Task: estimate the PBE0-D3(BJ) on r2SCAN+rVV10 geometries result for one NO molecule in BPSG (Si28B6P4O75 model, Si:B:P = 14:3:2) (lowest-energy solute site in one amorphous cell, centred 2.89 Å from the nearest atom of the solute-free host, minimum solute–host separation r(N–O) = 2.78 Å) (remark: not checked against measurements; the glass is a bond-switching model; the search can miss sites where the gas takes an electron or reacts).
Answer: dissolution energy (referenced to the free gas, negative if favorable) -0.25 eV

Task: estimate the r2SCAN on r2SCAN+rVV10 geometries result for one Kr atom in SiO2 (amorphous, Si:OH = 6:1, model formula Si36O75H6) (lowest-energy solute site in one amorphous cell, centred 3.53 Å from the nearest atom of the solute-free host, minimum solute–host separation r(Kr–O) = 3.55 Å) (remark: not checked against measurements; the glass is a bond-switching model).
Answer: dissolution energy (referenced to the free gas, negative if favorable) -0.11 eV

Q: What does r2SCAN+rVV10 on r2SCAN geometries give for Al dissolved interstitially in a-SiCN:H with 21% H (q = +3, EF = Eg/2 above the VBM, average of the lowest-energy sites of all cells) (remark: not checked against measurements; the glass is a bond-switching model; the guest binds to a flaw of the glass in some cells)?
A: The E_sol (ref. bulk Al) is 1.24 eV and the incorporation energy relative to an isolated Al atom is -2.50 eV.

Task: estimate the r²SCAN result for substitutional Al on the N site in Ta5N6 [P6_3/mcm, no. 193] (remark: not checked against measurements; the ideal crystal is unstable in this method).
Answer: solution energy of Al relative to bulk Al and N2 2.88 eV

Task: estimate the r2SCAN on r2SCAN+rVV10 geometries result for one Ar atom in TiO2 (amorphous) (lowest-energy solute site in one amorphous cell, centred 2.3 Å from the nearest atom of the solute-free host, minimum solute–host separation r(Ar–O) = 2.58 Å) (remark: not checked against measurements; a learned potential made the glass).
Answer: dissolution energy (referenced to the free gas, negative if favorable) 1.52 eV

Q: What does r2SCAN on r2SCAN+rVV10 geometries give for one Kr atom in amorphous SiO2 (at one cell's lowest site, centred 3.05 Å from the nearest atom of the undisturbed glass, closest contact Kr to O 3.13 Å) (remark: not checked against measurements; a learned potential made the glass)?
A: The dissolution energy (referenced to the free gas, negative if favorable) is 0.08 eV.

Q: What does PBEsol on r2SCAN geometries give for an excess Ir atom in non-crystalline Pd78Cu6Si16 (optimized from starting points in the largest free-volume pockets, avg. over sites) (remark: not checked against measurements; a learned potential made the glass)?
A: The E_sol (ref. bulk Ir) is 1.14 eV and the insertion energy at the transition state of the easiest hop, with respect to bulk Ir is 2.19 eV.

Q: What does PBEsol on rescaled r2SCAN geometries give for Br at a vacancy trap on the Al sublattice of NiAl [Pm-3m, no. 221] (Br coordinated by 8 Ni and 6 Al, vacancy formation energy included, Br from HBr releasing H2, removed Al referenced to elemental Al) (remark: not checked against measurements)?
A: The solution energy without ZPE correction is 4.29 eV and the impurity solution energy after r2SCAN zero-point correction is 4.28 eV.

Q: What does PBEsol on r2SCAN geometries give for Hf on Al's site in TiAl3 [I4/mmm] (the lowest of the inequivalent sites, rich limits set by the pure elements or spontaneous vacancies, ignoring other compounds) (remark: not checked against measurements)?
A: The heat of solution of bulk hafnium at the Ti-rich limit is -0.03 eV and the heat of solution of bulk hafnium at the Al-rich limit is 0.51 eV.

Q: What does r2SCAN+rVV10 on rescaled r2SCAN geometries give for interstitial Br in TiSi2 [Fddd, no. 70] (lowest-energy site, Br kicks out Si and occupies its site, Br coordinated by 5 Ti and 10 Si, host Si displaced off-lattice, Br referenced to HBr with H2 as by-product) (remark: not checked against measurements)?
A: The solution energy without ZPE correction is 4.33 eV and the impurity solution energy after r2SCAN zero-point correction is 4.33 eV.

Q: What does optB86b-vdW on r2SCAN geometries give for substitutional Ge on the Co site in CoSi2 [Fm-3m, no. 225] (chemical-potential range limited by precipitation of the pure elements or by vacancies forming spontaneously, without other compounds as competing phases) (remark: not checked against measurements)?
A: The heat of solution of bulk germanium at the Co-rich limit is 2.42 eV and the heat of solution of bulk germanium at the Si-rich limit is 1.07 eV.

Task: estimate the r²SCAN result for interstitial Li in amorphous SiOCN containing 11% H (q = +1, EF = Eg/2 above the VBM, average of the lowest-energy sites of all cells) (remark: not checked against measurements; the glass is a bond-switching model).
Answer: E_sol (ref. bulk Li) -1.30 eV and incorporation energy relative to an isolated Li atom -2.88 eV

Task: estimate the r²SCAN result for substitutional Au on the Al site in CuAl2 [I4/mcm, no. 140] (chemical-potential range limited by precipitation of the pure elements or by vacancies forming spontaneously, without other compounds as competing phases) (remark: not checked against measurements).
Answer: heat of solution of bulk gold at the Cu-rich limit -0.10 eV and heat of solution of bulk gold at the Al-rich limit 0.14 eV

Q: What does rev-vdW-DF2 on r2SCAN+rVV10 geometries give for one NO molecule in amorphous Si46N32C26H28 (SiCN:H, [H] = 21 at.%) (lowest-energy solute site in one amorphous cell, centred 2.41 Å from the nearest atom of the solute-free host, minimum solute–host separation r(N–H) = 2.19 Å) (remark: not checked against measurements; the glass is a bond-switching model; the search can miss sites where the gas takes an electron or reacts; for the intact gas, which may also react with the glass)?
A: The dissolution energy (referenced to the free gas, negative if favorable) is -0.36 eV.

Task: estimate the RPBE on rescaled r2SCAN geometries result for H trapped at a vacancy of N in Ti2CN [I41/amd] (H next to 6 Ti, including the vacancy's formation, H taken from H2 gas, removed N referred to the pure element) (remark: not checked against measurements).
Answer: solution energy without ZPE correction 1.66 eV and impurity solution energy after r2SCAN zero-point correction 1.68 eV

Q: What does PBEsol on rescaled r2SCAN geometries give for interstitial H in IrO2 [P42/mnm] (most stable site, H next to 1 O, H taken from H2 gas) (remark: not checked against measurements)?
A: The solution energy without ZPE correction is 0.09 eV and the impurity solution energy after r2SCAN zero-point correction is 0.28 eV.

Q: What does RPBE on r2SCAN geometries give for substitutional Al on the Mo site in MoSi2 [I4/mmm, no. 139] (chemical-potential range limited by precipitation of the pure elements or by vacancies forming spontaneously, without other compounds as competing phases) (remark: not checked against measurements; may not be converged with the cell's size)?
A: The heat of solution of bulk aluminum at the Mo-rich limit is 3.44 eV and the heat of solution of bulk aluminum at the Si-rich limit is 2.06 eV.

Task: estimate the r2SCAN on r2SCAN+rVV10 geometries result for one CO molecule in Si4O5N2 (amorphous) (lowest-energy solute site in one amorphous cell, centred 2.86 Å from the nearest atom of the solute-free host, minimum solute–host separation r(C–O) = 2.70 Å) (remark: not checked against measurements; a learned potential made the glass; for the intact gas, which may also react with the glass).
Answer: dissolution energy (referenced to the free gas, negative if favorable) 0.13 eV

Q: What does rev-vdW-DF2 on r2SCAN+rVV10 geometries give for one Ar atom in GeS2 (amorphous) (lowest-energy solute site in one amorphous cell, centred 3.25 Å from the nearest atom of the solute-free host, minimum solute–host separation r(Ar–Ge) = 3.40 Å) (remark: not checked against measurements; a learned potential made the glass)?
A: The dissolution energy (referenced to the free gas, negative if favorable) is -0.15 eV.

Q: What does r2SCAN on r2SCAN+rVV10 geometries give for one HF molecule in fluorinated silica glass (SiOF) at 7 at.% F (simulated as Si36F8O68) (lowest-energy solute site in one amorphous cell, centred 2.51 Å from the nearest atom of the solute-free host, minimum solute–host separation r(H–F) = 1.76 Å) (remark: not checked against measurements; the glass is a bond-switching model)?
A: The dissolution energy (referenced to the free gas, negative if favorable) is -0.33 eV.

Task: estimate the r2SCAN+rVV10 on rescaled r2SCAN geometries result for H at a vacancy trap on the N sublattice of Nb2N [P-31m, no. 162] (lowest-energy N site, H coordinated by 6 Nb, vacancy formation energy included, H referenced to H2 gas and N to the pure element) (remark: not checked against measurements).
Answer: solution energy without ZPE correction 3.14 eV and impurity solution energy after r2SCAN zero-point correction 3.15 eV

Q: What does r2SCAN+rVV10 on rescaled r2SCAN geometries give for interstitial B in TiAl [P4/mmm, no. 123] (most favorable B site, 2 Al + 4 Ti coordination, μ_B = μ(α-rhombohedral B)) (remark: not checked against measurements; run without spin, though r2SCAN would give the crystal moments)?
A: The solution energy without ZPE correction is 0.09 eV.

Q: What does r2SCAN+rVV10 on r2SCAN geometries give for an extra Mo atom in amorphous SiOₓ with x = 1.5 (charge +1, Fermi level at mid-gap, mean over cells' lowest sites) (remark: not checked against measurements; the glass is a bond-switching model; the glass settled further in some cells)?
A: The E_sol (ref. bulk Mo) is 4.06 eV and the incorporation energy relative to an isolated Mo atom is -1.92 eV.

Q: What does PBEsol on r2SCAN geometries give for substitutional Si on the N site in WN [Pm-3m, no. 221] (remark: not checked against measurements)?
A: The solution energy of Si relative to bulk Si and N2 is 2.57 eV.